First-principles data

| Crystal | Case | Functional | Remark | O 1s binding energy shift in the initial-state approximation, relative to the O mean in the pristine film [eV] | O 1s binding energy shift without final-state effects, relative to the same atom in the absence of the defect [eV] |
|---|---|---|---|---|---|
| low-density amorphous InGaZnO4 (5.53 g/cm³) | O atom (bonded to 3 In and 1 Ga; 3.33 Å from the defect) at an O vacancy (charge 0; the missing O was bonded to 3 In; nearest metals In at 1.8 Å, In at 2.3 Å, In at 2.3 Å, Ga at 3.6 Å and Zn at 3.6 Å) | r2SCAN | not checked against measurements; a learned potential made the glass; with the core hole its sign may differ | 0.56 | -0.23 |